DFT results

Q: What does PBE+D3 give for Na$_{3}$AlGeSe (Ima2) (remark: doubtful: it includes the strain energy of another functional's geometry)?
A: The formation energy is -0.51 eV/atom.